Computed values

ligand exchange Ti(N(CH3)2)4 + SiH2I2 → Ti(N(CH3)2)3I + SiH2IN(CH3)2 in the gas phase by r2SCAN-D4//ωB97X-D3(BJ) (remark: not checked against measurements) -> ΔH_rxn at 298 K -98.7 kJ mol⁻¹
GaN, complex of a substitutional boron impurity at the gallium site and a substitutional scandium impurity at the gallium site, charge +1, spin 1/2, about Cs symmetry, nucleus: B with 3 N at 1.49 to 1.53 Å, part of the defect, 2.82 Å from the atom with the most spin by HSE -> ¹¹B nuclear quadrupole coupling eQV_zz/h 3.58 MHz, asymmetry parameter η 0.08, Voronoi spin population of the atom -0.001 electrons, p contribution to the site's PAW-sphere spin magnetisation -0.004 electrons
rhombohedral Sb2Te3 (R-3m), Be on Sb's site by r2SCAN+rVV10 -> Bader charge of the Be atom in charge state -1 1.54 e
oxygen vacancy near the a-ZrO2/a-Al2O3 interface, 5.4 Å into the amorphous ZrO2 from interface 1, total charge +2, reaction: H in the O vacancy + H on a nearby anion → the vacancy + H2 by r²SCAN (remark: one path at one site in one model; only H's modes are counted; not checked against measurements) -> ZPE correction to the forward barrier (H) -0.147 eV, ZPE correction to E_a,fwd with D in place of H -0.104 eV, ΔZPE of the reverse barrier with hydrogen -0.077 eV, ZPE correction to the reverse activation energy (D) -0.054 eV, reaction-energy shift from zero-point motion for ¹H -0.070 eV, difference in zero-point energy between products and reactants, with deuterium -0.050 eV
HfO2 (polar orthorhombic, No. 29) doped with Sr and Ta on 6.25% and 12.5% of the cation sites respectively, zero external stress, single Hf26Ta4Sr2O64 SQS cell, concerted ferroelectric switching by O migration across the cation layers via Pbcm by r²SCAN (remark: not checked against measurements) -> ΔE_sw (switching barrier) 161.0 meV per formula unit, reaction energy of polarization switching, E_final − E_initial, without dopant rearrangement -0.1 meV per formula unit, spontaneous polarization P_s (half the switched charge along c) 74.2 μC cm⁻²
the reaction SiH3CH3* → CH3* + SiH3* on Si-terminated tetragonal WSi2(112) precovered with 18.5 W per nm², 1.24 nm² cell by harmonic transition-state theory on RPBE//rev-vdW-DF2 (remark: the layer is metastable; only an estimate, as no saddle converged; further bonds break past the saddle) -> log10 of the fraction of gas-phase collisions with the surface that lead to reaction at 300 °C 0.0
amorphous phase of In-Ga-Zn-O with 2:1:2 cation stoichiometry, O atom (bonded to 4 In; 3.75 Å from the defect) at an O vacancy (charge +2; the missing O was bonded to 1 In and 3 Zn; nearest metals Zn at 1.9 Å, Zn at 2.4 Å, Zn at 2.4 Å, In at 2.6 Å and Zn at 3.1 Å) by LAK on r2SCAN geometries (remark: such values missed their lab check; a learned potential made the glass) -> ¹⁷O quadrupolar coupling constant C_Q 3.83 MHz
H3O⁺-assisted hydrolytic cleavage of the Ge–O linkage of GeF3-OSiH3 (a molecular model of SiGe oxide) in water, plus 3 explicit H2O, etchant conc. 1 M, proceeding associatively by ωB97M-V/SMD//B3LYP-D4 (remark: this method missed its lab check) -> G_rel of the 5th TS (Ge-O bond scission, T = 25 °C, referenced to separated reactants) 42.2 kJ mol⁻¹, Gibbs energy ΔG of the post-reactive complex relative to the reactants at infinite separation (25 °C) -4.6 kJ mol⁻¹
near-interfacial nitrogen vacancy in the SiO2/GaN(1-100) system, 3.3 Å from interface 1 on the GaN side, site with 4 Ga neighbors by HSE (remark: one site in one model; a metastable level; this method missed its lab check) -> +3/+2 CTL relative to the GaN VBM 0.62 eV, E_c − E(+3/+2), GaN 2.59 eV, trap energy E_T − E_V for the +3/+2 transition, with respect to the a-SiO2 valence band 1.51 eV, CTL (+3/+2) depth below the a-SiO2 CBM 5.96 eV, +2/+1 CTL relative to the GaN VBM 0.54 eV, E_c − E(+2/+1), GaN 2.67 eV
gas-phase dissociative ionization e⁻ + LaH(OEt)2 → LaH(OEt) + OEt⁺ (rearranged) + 2 e⁻ by r2SCAN-D4//ωB97X-D3(BJ) (remark: not checked against measurements) -> 0 K thermochemical threshold energy 10.96 eV
Ta2N (P-3m1, #164) by RPBE on rescaled r2SCAN geometries (remark: not checked against measurements) -> area-normalised bulk conductance in the ballistic limit ([11-2-3] direction, 300 K) 0.838 ×10¹⁵ S/m²
amorphous Ga-Zn oxide (Ga:Zn = 2:1), Zn atom (bonded to 4 O and 1 H; to 4 O without the defect; 1.76 Å from the defect) at interstitial H (charge -1; as H on metal; nearest metals Ga at 1.6 Å, Zn at 1.8 Å, Ga at 3.0 Å, Ga at 3.1 Å and Ga at 3.2 Å) by LAK on r2SCAN geometries (remark: such values missed their lab check; a learned potential made the glass; usually not the lowest form at this charge; includes a lasting rearrangement of the glass) -> ⁶⁷Zn quadrupolar coupling constant C_Q 20.5 MHz
β-Si3N4(0001) with 6.0 NH2 and 6.0 NH per nm², after adding 2.7 HCl per nm², one impact of a neutral 25 eV Ar atom, incident along the normal, on a line that passes 1.67 Å from Cl 1.9 Å above the top and 1.51 Å from H 0.5 Å above the top, slab at 0 K, depths below the host's highest atom, negative above it by r2SCAN molecular dynamics (remark: one trajectory, not a mean) -> rise in potential energy 201.1 fs into the simulation 6.87 eV, rise in potential energy 241.1 fs into the simulation 7.10 eV, rise in potential energy 362 fs into the simulation 5.23 eV
diamond (C), complex of a substitutional boron atom and the hydrogen interstitial, total magnetic moment 0 μB for q = 0 and 1 μB for q = -1 by DD-r2SCAN (remark: the pair isn't bound at some charges; one vibration describes it poorly; from an extrapolated curve; such barriers missed their lab check, and real ones can be far lower) -> ΔE_b for e⁻ capture (Marcus), initial charge state 0 0.08 eV
beta-SiC, substitutional platinum impurity at the silicon site, 3C polytype, charge +1, spin 1/2, about C1 symmetry, nucleus: Si with 4 C at 1.88 Å, 3.1 Å from the atom with the most spin by DD-PBE0 on HSE06 geometries (remark: the isotropic part lacks core polarization) -> isotropic HFCC of ²⁹Si 11.9 MHz, b(²⁹Si) (A∥ = a + 2b) 0.26 MHz
glassy MgSiO3, reaction Mg-O + H2 → Mg-H + H-O of one molecule with one Mg-O bond, single representative site, r(Mg–O) = 2.03 Å, 5 O on the attacked Mg, 1 Si + 2 Mg on the leaving O, angles to the bond 121°/124° by r2SCAN+rVV10 (remark: a learned potential made the glass; other bonds change too) -> zero-point energy correction to the transition-state energy relative to the free gas and the empty glass 0.19 eV, ZPVE contribution to the reaction energy ΔE_r (w.r.t. the gas-phase reactant and guest-free glass) 0.21 eV
gas-phase dissociative electron attachment e⁻ + InMe(NHtBu) → In(NHtBu) + CH3⁻ by CCSD(T)//ωB97X-D3(BJ) (remark: not checked against measurements) -> 0 K thermochemical threshold energy 0.69 eV
bare Si(100), with buckled dimers (p(2×2)), N atom (in C8H21N2Si; bonded to H, C and Si, and to Si of the surface) of reacted SiH2(NHtBu)2 (split into C8H21N2Si (on Si) and H (on Si)), coverage 0.42 per nm² by PBEsol ΔSCF on r2SCAN+rVV10 geometries (remark: not checked against measurements; other products may be lower) -> core-level N 1s binding-energy shift (relative to N bonded to H, C and Si in gaseous SiH2(NHtBu)2) 1.02 eV
single titanium adatom at an A-type step, with its square microfacet, on Ir(111) by transition-state theory on r2SCAN+rVV10 (remark: this method missed its lab check on barriers) -> adatom jump rate per path on the terrace at 25 °C 230000 s⁻¹, adatom jump rate per path on the terrace at 100 °C 6.5e+06 s⁻¹, adatom jump rate per path on the terrace at 250 °C 2.9e+08 s⁻¹, adatom jump rate per path on the terrace at 400 °C 2.4e+09 s⁻¹
2H-MoS2 (P63/mmc, #194), complex of a substitutional nitrogen impurity at the sulfur site and a substitutional tantalum impurity at the molybdenum site, 2H polytype, at the measured lattice, charge -1, Cs symmetry, local vibrational mode: the highest of 3, mainly a stretch of Ta-N by RPBE -> harmonic vibrational frequency 586 cm⁻¹
monoclinic HfO2, complex of a substitutional scandium impurity at the hafnium site and the copper interstitial, charge -1, spin 1/2, about C1 symmetry, nucleus: Cu with 3 O at 1.94 to 2.27 Å, 1 Sc at 2.58 Å and 3 Hf at 2.58 to 2.75 Å, part of the defect and with the most spin by HSE (remark: this charge is never the stable one) -> Voronoi spin population of the atom 0.260 electrons, s contribution to the site's PAW-sphere spin magnetisation 0.073 electrons, p contribution to the site's PAW-sphere spin magnetisation 0.034 electrons, d-orbital spin population in the atom's PAW sphere 0.007 electrons
polar orthorhombic (Pca21) HfO2 with Sc on 6.25% of the cation sites and compensating vacancies on 1.56% of the O sites, lattice-matched to the polar phase's (001) plane under +2% biaxial strain, own minimum-energy orientation, cation disorder from a single Hf30Sc2O63 SQS by GGA-PBEsol (remark: not checked against measurements) -> energy difference from the polar Pca2_1 film, E − E_film(Pca2_1) -14.1 meV per formula unit
gaseous Sn(OH)(dmamp), name: (1-dimethylamino-2-methyl-2-propoxo)(hydroxo)tin by binary-encounter-Bethe (BEB) theory on G0W0 levels//ωB97X-D3(BJ) (remark: not checked against measurements) -> electron energy at the peak of the ionisation cross section 74 eV
an extra Zr atom in hydrogenated amorphous silicon carbonitride (SiCN:H) with 39% H, mean over cells' lowest sites by r²SCAN (remark: not checked against measurements; the glass is a bond-switching model; inside a band) -> (3+/2+) level relative to the valence band maximum -0.54 eV